Simulation summary

DFT-PBEsol gives Sn3Si6C (Imm2) (remark: without LO-TO splitting) a top optical phonon of 485 cm-1.